Ca₂NiRh₃ (R3̄m, no. 166), -1% strain applied along the [11̄00] axis; PET-OMat-S (machine-learned potential); mean atomic volume: 17.3 Å^3/atom
MnFe7 (Fm-3m); MACE-MPA-0 (machine-learned potential); lowest zone-center optical phonon frequency (negative if imaginary): 103.0 cm-1
ordered Mg₀.₂Hg₀.₆Zn₀.₂Te (R3m, no. 160); r²SCAN; lowest zone-center optical phonon frequency (negative if imaginary): 16.50 cm-1
FRbSnTe₂ (P2₁/m, no. 11); PET-MAD-S 1.6 (machine-learned potential); lowest zone-center optical phonon frequency (negative if imaginary): 43.71 cm-1
CsRbK2Cd4As4 (C2/m); GAM; mean atomic volume: 35.4 Å^3/atom
AuCu I, +2% strain applied along the [110] axis; PBEsol; electronic density of states near the Fermi level (within about 0.2 eV): 0.302 states/eV per atom; Fermi-surface average of vF: 9.370 10⁵ m/s; energy difference ΔE with respect to the unstrained lattice: 1.238 meV/atom; uniaxial stress σ (positive in tension): 1.578 GPa
Cd₃S₂SnTe₂ (P3m1, no. 156), pressurized to 6 GPa; HSE06; lowest zone-center optical phonon frequency (negative if imaginary): -35.50 cm-1
lead telluride (P6₃/mmc, no. 194), +0.8% strain applied along the [112̄0] axis; SevenNet-l3i5 (machine-learned potential); lowest zone-center optical phonon frequency (negative if imaginary): 20.96 cm-1
rubidium ozonide (P2₁, no. 4); MACE-MPA-0 (machine-learned potential) (remark: doubtful: it relaxed to a cell whose proportions differ from the given one's by over 8%); lowest zone-center optical phonon frequency (negative if imaginary): 46.89 cm-1
LaGaIn2O6 (R-3); optPBE-vdW; GH: 52.77 GPa; E_VRH: 137.8 GPa; elastic constant C11: 225.7 GPa; elastic constant C12: 94.80 GPa; elastic constant C13: 64.15 GPa
CuS₃ScSn (Cmc2₁, no. 36); PBEsol (remark: doubtful); low-frequency dielectric constant: 46.0
CaLiSb (I4/mmm, no. 139); PBEsol; elastic constant C33: 77.81 GPa; elastic constant C44: 15.27 GPa; Voigt-Reuss-Hill Poisson ratio ν_VRH: 0.253; longitudinal acoustic velocity (polycrystalline average): 4.214 km/s; polycrystalline transverse sound velocity: 2.424 km/s; ΘD (elastic): 272.8 K
FeIr₂Ni (I4̄m2, no. 119); HSE06; E_form: -0.12 eV atom⁻¹
BaSrY4O8 (F-43m); HSE06; volumetric mass density: 4.927 g/cm³; average nearest-neighbor distance ⟨dNN⟩: 2.310 Å; unit-cell edge length a: 9.848 Å; average nearest-neighbor distance around Ba (CN = 4): 2.483 Å; average nearest-neighbor distance around Sr (CN = 4): 2.420 Å
CuGa₂Ir₂Ti₂V (P4̄m2, no. 115); r²SCAN; volumetric mass density: 10.78 g/cm³; average nearest-neighbor distance ⟨dNN⟩: 2.628 Å; unit-cell edge length a: 4.295 Å; cell length c: 6.131 Å; avg. NN distance at the V site (8 neighbors): 2.651 Å
InS₃Sb (C2/m, no. 12), (100) plane strained biaxially by +0.5%; r2SCAN+rVV10; theoretical Eg: 1.30 eV
KLuPo₂ (P6₃/mmc, no. 194); PBEsol; incompressibility: 27 GPa
Mg2CdZn2S5 (R3m); r²SCAN; E_form: -1.21 eV atom⁻¹
L12 Au₃Cu, (110) plane strained biaxially by -1%; r²SCAN (remark: without LO-TO splitting); ω_max(Γ): 163 cm-1
MgPd₅Se (P4/mmm, no. 123), lattice fixed to that of MgPd₅Te; vdW-DF-cx; theoretical Eg: 0.00 eV
Ag₂Y (I4/mmm, no. 139); r²SCAN; unit-cell edge length a: 3.715 Å; cell length c: 9.228 Å; volumetric mass density: 7.945 g/cm³; average nearest-neighbor distance ⟨dNN⟩: 3.016 Å [observed: a = 3.701, c = 9.201 Å (MoSi2 type)]
ordered Mg₀.₂Zn₀.₈Se₀.₈Te₀.₂ (Imm2, no. 44); PBEsol; E_form: -0.71 eV atom⁻¹
AgBS2 (I-42d); PBEsol; E_form: -0.30 eV atom⁻¹
PbGe3O8 (Cmmm); r2SCAN+rVV10; electron effective mass m*: 0.18 m0